MnRu8Pt2Pd in Amm2, No. 38, lattice parameters set to MnFe8Pt2Pd values by DFT (r2SCAN) → net spin moment 0.2 Bohr magnetons per atom
Ti2Fe2Ir2SnAl in P-4m2, No. 115, -2% [110] uniaxial strain by hybrid DFT (HSE06) → net spin moment 0.1 Bohr magnetons per atom
Sr3Ru2FeO9 in Cmcm, No. 63 by PBE+U → net spin moment 0.5 Bohr magnetons per atom
Ca2CrO4 in I4/mmm, No. 139, magnetic moments reversed on every other (001) plane by hybrid DFT (HSE06) → net spin moment 0.0 Bohr magnetons per atom
MnZn3Te2Se2 in Cmm2, No. 35 by vdW-DF-cx (remark: not the ground state) → net spin moment 0.6 Bohr magnetons per atom
Hf2CrIr2CuGa2 in P-4m2, No. 115 by v2-sregTM → net spin moment 0.2 Bohr magnetons per atom
YCr2AlO6 in R3, No. 146 by hybrid DFT (HSE06) → net spin moment 0.6 Bohr magnetons per atom
MoVTe4 in P-3m1, -2% biaxial strain in the (0001) plane by hybrid DFT (HSE06) → net spin moment 0.2 Bohr magnetons per atom
Co4Al3Ge in Pmmm, -3% uniaxial strain along [001] by TASK → net spin moment 0.2 Bohr magnetons per atom
FeHfF6 in R-3, No. 148 by hybrid DFT (HSE06) → net spin moment 0.5 Bohr magnetons per atom
Pb2ZnReO6 in I4/m, No. 87 by hybrid DFT (HSE06) → net spin moment 0.1 Bohr magnetons per atom
Ga2CrTeO8 in Cmmm, No. 65 by DFT (PBEsol) (remark: doubtful: the cell isn't fully relaxed) → net spin moment 0.1 Bohr magnetons per atom
Ru6Cu2IrCo6 in Cm, No. 8, +1.6% [001] uniaxial strain by DFT (r2SCAN) (remark: not the ground state; doubtful: two programs disagree under PBEsol) → net spin moment 1.1 Bohr magnetons per atom
Co2Rh5Pt in I4/mmm, No. 139 by DFT (r2SCAN) → net spin moment 0.9 Bohr magnetons per atom
Rh3Ni7 in C2/m, -1% biaxial strain in the (100) plane by DFT (PBEsol) (remark: doubtful) → net spin moment 0.6 Bohr magnetons per atom
Fe6Co in R-3m, No. 166, at 3 GPa by DFT (r2SCAN) → net spin moment 2.5 Bohr magnetons per atom
MnFe2PtPd2 in P2/m by AM05 (remark: not the ground state) → net spin moment 1.8 Bohr magnetons per atom
FeCd2Al3Ga3 in P-62m, No. 189 by MS-B86bl → net spin moment 0.1 Bohr magnetons per atom
Co8NiAg in P3m1, No. 156, (11-20) biaxial strain, ε = +3% by DFT (r2SCAN) → net spin moment 1.5 Bohr magnetons per atom
Fe2GaAsO6 in R3, No. 146 by PBE+U → net spin moment 0.0 Bohr magnetons per atom
Np2Pt2Tl in P4/mbm, No. 127 by PBEsol+SOC (remark: not the ground state) → net spin moment 1.3 Bohr magnetons per atom
Zr6FeGa5 in Immm, No. 71 by hybrid DFT (HSE06) → net spin moment 0.2 Bohr magnetons per atom
Y2MnNi4As3 in P-4m2 by DFT-LDA → net spin moment 0.3 Bohr magnetons per atom
MnRuRhGa in R3m, No. 160 by DFT-LDA → net spin moment 0.0 Bohr magnetons per atom
Rb2PuO2Cl4 in C2/m, +1.6% biaxial strain in the (001) plane by r2SCANh → net spin moment 0.2 Bohr magnetons per atom
RhCo3Ni2Cu6 in I4/mmm, No. 139 by mBEEF → net spin moment 0.7 Bohr magnetons per atom
Fe3Pd4 in C2/m, No. 12 by DFT (PBEsol) → net spin moment 1.4 Bohr magnetons per atom
Ti5FeSn2O in Cm, No. 8 by DFT (r2SCAN) → net spin moment 0.4 Bohr magnetons per atom
ScFe5 in P6/mmm, No. 191 by MS-B86bl → net spin moment 1.8 Bohr magnetons per atom
Mn3Co4Pt3 in P3m1, No. 156 by DFT-LDA (remark: doubtful: the run may have ended in a false, metastable or unconverged electronic or spin state) → net spin moment 0.6 Bohr magnetons per atom
IrNiFe2Ag3 in Cm, No. 8 by DFT (r2SCAN) → net spin moment 1.1 Bohr magnetons per atom
TiCuAl in Imma, No. 74 by DFT-LDA → net spin moment 0.2 Bohr magnetons per atom